Calculated properties

r2SCAN gives an O atom (bonded to 1 Ga and 2 Zn; 1.85 Å from the defect) at interstitial H (charge +1; as a hydroxyl; nearest metals Ga at 2.4 Å, Ga at 2.4 Å, Zn at 2.5 Å, Zn at 2.6 Å and Zn at 2.9 Å) in amorphous Ga-Zn-O with Ga:Zn = 1:1 (remark: not checked against measurements; a learned potential made the glass; without the cell's charged background, about 0.2 eV higher per unit of positive charge; with the core hole its sign may differ) an O 1s binding energy shift without final-state effects, relative to the O average in the defect-free film of -0.05 eV and an O 1s binding energy shift without final-state effects, relative to the same atom in the absence of the defect of 0.35 eV.
PBEsol ΔSCF on r2SCAN+rVV10 geometries gives a surface N atom (bonded to 5 Ti, and to Mg of the adsorbate; 0.1 Å above the adsorbate-free surface's top heavy atom) beside intact adsorbed MgCp2 on clean (100) surface of TiN (0.86 nm⁻² coverage) (remark: its lab check passed, but had no case like this; partly dissociated, with a bond stretched by over 18%) a BE(N 1s) relative to the Fermi edge with single-line experimental calibration of 397.33 eV and a ΔBE(N 1s) vs. the substrate peak of -0.10 eV.
LAK on r2SCAN geometries gives an O atom (bonded to 2 In and 1 Ga; 2.53 Å from the defect) at an O vacancy (charge 0; the missing O was bonded to 4 In; nearest metals In at 1.8 Å, In at 1.9 Å, In at 2.4 Å, In at 2.5 Å and Ga at 3.5 Å) in amorphous In-Ga-O with In:Ga = 2:1 (remark: such values missed their lab check; a learned potential made the glass) a nuclear quadrupole coupling constant C_Q of ¹⁷O of 3.45 MHz.
DD-RSH-CAM predicts that W on Al's site in InAlP2 (P-4m2) has a nearest-neighbour W–P distance, charge state +2 of 2.33 Å, a distance of the W atom from the lattice site, charge +2 of 0.01 Å, a nearest-neighbour W–P distance, charge state 0 of 2.37 Å, a distance of the W atom from the lattice site, charge 0 of 0.01 Å, a nearest-neighbour W–P distance, charge state -1 of 2.35 Å and a distance of the W atom from the lattice site, charge -1 of 0.02 Å.
ωB97M-V//ωB97X-D3(BJ) gives the complex of the products Mo(N(CH₃)₂)Cl₄ and Al(N(CH₃)₂)2Cl formed in the gas-phase ligand exchange of MoCl₅ with Al(N(CH₃)₂)3 (calculated as a doublet) (remark: not checked against measurements) a 298 K enthalpy referenced to the isolated reactants of -244.6 kJ mol⁻¹.
r2SCAN molecular dynamics gives one impact of a neutral 25 eV H atom on reconstructed bare β-Si₃N₄(0001) (projectile launched perpendicular to the surface, aimed to miss nitrogen 0.8 Å deep by 1.78 Å and silicon 1.9 Å deep by 0.46 Å, 0 K substrate, depths taken from the highest host atom, negative above it) (remark: one trajectory, not a mean) a kinetic energy of the projectile at t = 5.2 fs of 15.53 eV, a kinetic energy of the projectile at t = 6.2 fs of 20.88 eV, a kinetic energy of the projectile at t = 10.2 fs of 20.93 eV, a kinetic energy of the projectile at t = 15.2 fs of 21.98 eV, a kinetic energy of the projectile at t = 20 fs of 22.86 eV and a kinetic energy of the projectile at t = 23.8 fs of 22.92 eV.
rev-vdW-DF2//r2SCAN+rVV10 predicts that the ligand transfer F* + HCOOH → HCOO* + HF, which hands HCOO to a top In atom (originally bonded to 6 F) on (011̄2) InF₃ (in-plane supercell area: 1.17 nm2) (remark: r2SCAN+rVV10 missed its lab check on barriers; a lower path may exist; the barrier may be largely the molecule's release from another site; the product has a lower form) has a maximum energy climb along the path through desorption, from any state to a later one of 1.12 eV.
DD-RSH-CAM gives Ta substituting for Al (Ta_{Al}) in cubic ordered In₀.₂₅Al₀.₇₅P (P4̄3m, #215) (atomically ordered alloy) a highest stable defect charge state of 2 e.